DFT results

Crystal & Symmetry & System & Method & Remark & Result \\
\hline
rearranged form of fluorinated wurtzite ZnO(10-10), with F & - & recoil ejection of O from the surface, kick along the outward normal to the O atom, which has 3 O-Zn bonds to the surface and lies 1.73 Å below the highest atom, 1.34 nm² cell at 0 K, one trajectory after a recoil of 7.284 eV & r²SCAN molecular dynamics & - & normal translational energy E$_{n}$ of O at time 91 fs 0.34 eV \\
α-aluminium oxide & R$\bar{3}$c & Pt interstitial (Pt$_{\mathrm{i}}$), charge -1, spin 1/2, about C1 symmetry, nucleus: Pt with 3 O at 2.15 to 2.24 Å and 4 Al at 2.29 to 2.31 Å, part of the defect and with the most spin & PBEsol on HSE06 geometries & transition-metal guests' couplings missed their lab check; this charge is never the stable one & isotropic ¹⁹⁵Pt hyperfine coupling constant A$_{iso}$ 16852 MHz; anisotropic ¹⁹⁵Pt hyperfine coupling constant b (A∥ = a + 2b) 55.0 MHz \\
uncovered (111) face of platinum & - & C atom (in C9H15Pt; bonded to 2 H and C, and to Pt of the surface) of the adsorbed product of the step Pt(MeCp)Me3 → C9H15Pt* + H* (Pt(MeCp)Me3 dissociates at a C-H bond of the ring's methyl), adsorbed at an areal density of 0.94/nm² & PBEsol ΔSCF on r²SCAN+rVV10 geometries & not checked against measurements; the program warned about the relaxation's electronic state; the product may have lower forms & core-level C 1s binding-energy shift (relative to C bonded to H, 2 C and Pt in gaseous Pt(MeCp)Me3, C-C 1.43 Å, C-Pt 2.33 Å, after adding the adsorbate-free surface's work function) -0.36 eV \\
ligand redistribution GaH(CH$_{3}$)$_{2}$(g) + BH$_{3}$(g) → GaH$_{2}$(CH$_{3}$)(g) + BH$_{2}$CH$_{3}$(g) & - & - & ωB97X-D3(BJ) & - & ΔS$_{r}$(T = 298 K, P = 1 bar) 17.0 J/(mol K); reaction zero-point energy change ΔE$_{ZPE}$ 1.0 kJ/mol \\
EtSH adsorbed on Ge(110), with one H on each top Ge atom & - & coverage 0.74 per nm², intact & r²SCAN+rVV10 & - & adsorbate charge state from Bader charge analysis (net charge, electron gain negative) -0.01 e; ΔE$_{vac}$ on adsorption 0.05 eV \\
WC (tungsten carbide) & P$\bar{6}$m2 & freestanding (0001) thin film (t = 1.28 nm), 9 atomic layers thick, W-terminated top and bottom, top side covered with 6.8 ordered H adatoms per nm² & RPBE on rescaled r²SCAN geometries & not checked against measurements & energy of adsorption per hydrogen atom from 1/2 H$_{2}$, negative when bound, neglecting zero-point vibrations -0.63 eV \\
H diffusion along the Σ3(112)[1$\bar{1}$0] symmetric tilt GB in bcc Mo & - & - & RPBE & the same calculation in r2SCAN missed its lab check & segregation energy, E$_{seg}$, with respect to the most stable bulk site in Mo (negative for attraction) -0.52 eV \\
an extra Ni atom in amorphous Hf2Si2O5N2 & - & charge -1, Fermi level at mid-gap, mean over cells' lowest sites & DFT-r2SCAN & not checked against measurements; a learned potential made the glass & dissolution energy relative to bulk Ni 2.43 eV; solution energy relative to an isolated Ni atom -2.16 eV \\